First-principles data

Crystal  Space group  Theory  Result
Ir4BaB4  P42/n, tetragonal  r²SCAN  absorption of a small sphere in water (400 to 700 nm) 12 μm²/μm³; absorption of a small sphere in water (700 to 1350 nm) 4.9 μm²/μm³
InSr2Ge  Amm2, orthorhombic  r²SCAN  elastic constant (C11) 80.1 GPa; elastic constant (C12) 19.4 GPa; elastic constant (C13) 19.0 GPa; elastic constant (C22) 66.5 GPa; elastic constant (C23) 16.7 GPa; elastic constant (C33) 69.8 GPa
ScNiRuZn  Pmmm  r²SCAN  states at the Fermi level 0.44 per eV per atom
CuCoLa2C  P4/mmm, tetragonal  r²SCAN  log moment slope with log volume 3.80; hydrostatic bulk modulus 83.6 GPa
Ga3Rh8Mn4Ge  R-3m, rhombohedral  r²SCAN  mean Bader basin volume (Mn) 9.9 Å³; mean Bader basin volume (Rh) 16.5 Å³; mean Bader basin volume (Ga) 11.3 Å³; mean Bader basin volume (Ge) 12.6 Å³
AuKO  I4/mmm, tetragonal  r²SCAN shifted to the HSE06 gap + spin-orbit coupling  refractive index at long wavelengths 2.03; electronic permittivity 4.13; refractive index at 589 nm 2.13; birefringence at long wavelengths 0.184; birefringence at 589 nm 0.229; Abbe number 13
TiCu3LiSe4  P-43m, cubic  r²SCAN  energy above hull 0.0 meV/atom; cohesive energy 3.94 eV/atom; density 5.01 g/cm³
Zn2Cu2La3As4  P-3m1, trigonal  r²SCAN  states at the Fermi level 0.70 per eV per atom
Ru2ErGe2  I4/mmm, tetragonal  r²SCAN  plasma frequency 4.37 eV; rms Fermi velocity 5.58 ×10⁵ m/s; resistivity times mean free path 15.0 ×10⁻¹⁶ Ω m²; lowest plasma frequency 3.82 eV; highest plasma frequency 5.31 eV; resistivity times mean free path along best axis 10.6 ×10⁻¹⁶ Ω m²
TlMgGd2  Fm-3m, cubic  r²SCAN  permittivity at 633 nm (ε1) 2.5; permittivity at 633 nm (ε2) 24
Pu2AcCs2O7  P1, triclinic  r²SCAN shifted to the HSE06 gap  refractive index at 589 nm (at 5° from b) 1.98; refractive index at 589 nm (at 5° from a) 2.07; refractive index at 589 nm (perpendicular to the ab plane) 2.24
LaK2CsCl6  R3, rhombohedral  r²SCAN+rVV10  band centre from the valence band top (filled shells, La 4f) -0.42 eV; electrons per atom (filled shells, Cl 3p) 5.6; band centre from the valence band top (filled shells, Cl 3p) -0.65 eV
Ni13Zn3  Amm2  r²SCAN  energy of formation -0.07 eV/atom
CaGe3Cl8  Cm  r²SCAN+rVV10  energy of formation -1.32 eV/atom
AlFeCa3Si3O12  Ia-3, cubic  r²SCAN+U  electrons per atom (filled shells, O 2p) 5.2; band centre from the valence band top (filled shells, O 2p) -2.46 eV
Zn(NH3)2(NH2)Br  P21/c  r²SCAN+rVV10  volume 10.4 Å³/atom
C26H24Cl6N2O2Pt  P-1, triclinic  r²SCAN+rVV10  mean electron mass 3.70 m_e
Mn10ScSi2  Cmcm, orthorhombic  r²SCAN  energy of formation -0.20 eV/atom
Bi-IV  Cmce  r²SCAN+rVV10  resistivity times mean free path along worst axis 15.2 ×10⁻¹⁶ Ω m²
Pt2Rh4Mg2B  I4/mmm, tetragonal  r²SCAN  elastic constant (C11) 323 GPa; elastic constant (C12) 124 GPa; elastic constant (C13) 158 GPa; elastic constant (C33) 303 GPa; elastic constant (C44) 91.5 GPa; elastic constant (C66) 76.9 GPa
C6H6CdN10O2S  P-1, triclinic  r²SCAN+rVV10  energy above hull 405 meV/atom; cohesive energy 4.53 eV/atom; density 2.12 g/cm³
Pd2LaSrSb2  P-3m1, trigonal  r²SCAN+rVV10  states at the Fermi level per eV per atom of its element (Sr 4d) 0.13; states at the Fermi level per eV per atom of its element (La 5d) 0.25; states at the Fermi level per eV per atom of its element (La 4f) 0.045; states at the Fermi level per eV per atom of its element (Pd 4d) 0.19; states at the Fermi level per eV per atom of its element (Sb 5s) 0.011; states at the Fermi level per eV per atom of its element (Sb 5p) 0.31
AuTi4SiN2  P-6m2, hexagonal  r²SCAN  plasma frequency 3.34 eV; rms Fermi velocity 3.72 ×10⁵ m/s; resistivity times mean free path 18.2 ×10⁻¹⁶ Ω m²; lowest plasma frequency 1.76 eV; highest plasma frequency 3.89 eV; resistivity times mean free path along best axis 13.5 ×10⁻¹⁶ Ω m²
Eu5Ru2O12  C2/m  r²SCAN shifted to the HSE06 gap  refractive index at long wavelengths 2.42; electronic permittivity 5.85; refractive index at 589 nm 3.01; birefringence at long wavelengths 0.238; birefringence at 589 nm 0.513; onset of direct absorption at 1 per μm 2.12 eV
Ca2NiSi  R3m  r²SCAN+rVV10  bulk modulus 34 GPa
RhY2La  Cmcm, orthorhombic  r²SCAN  field gradient Vzz (Rh) 11.1 ×10²¹ V/m²; field gradient's asymmetry (Rh) 0.93
ZnN4H8Te  P21, monoclinic  HSE  theoretical least direct gap 4.10 eV; theoretical band gap with spin-orbit coupling 4.00 eV; theoretical least direct gap with spin-orbit coupling 4.03 eV
half-Heusler HfPdSn  F-43m  r²SCAN  mean Bader charge (Hf) 1.71 e; mean Bader charge (Pd) -1.53 e; mean Bader charge (Sn) -0.18 e
Au5Pd6Zr  Cmmm, orthorhombic  r²SCAN  shear modulus 48.7 GPa; Young's modulus 133 GPa; Poisson ratio 0.37; density 14.5 g/cm³; hydrostatic bulk modulus 169 GPa; universal anisotropy index 1.0
Al10MgO16  R3m, rhombohedral  r²SCAN  mean electron mass 0.41 m_e
Ag5S2F2  C2/m, monoclinic  r²SCAN  wavelength (dip in reflectance) 620 nm; reflectance (dip in reflectance) 14 %
Nb4VO12  P1  r²SCAN+U  hole mass (at 40° from b) 6.5 m_e; hole mass (at 5° from the normal to the ab plane) 38 m_e